Simulation summary

Task: estimate the TASK result for the nitrogen dangling bond with two N–Si back bonds near the interface between SiO₂ and Si₃N₄ (in the amorphous Si₃N₄, 4.4 Å away from interface 1) (remark: one site in one model; one charge is only metastable; the glass itself may hold the carrier; the same calculation in HSE06 missed its lab check).
Answer: (+1/0) charge transition level above the a-Si₃N₄ VBM -0.31 eV